DFT results

trigonal RuNi₂Ge₆ in P-3m1, trigonal / DFT (PBEsol) / formation energy per atom: -0.18 eV/atom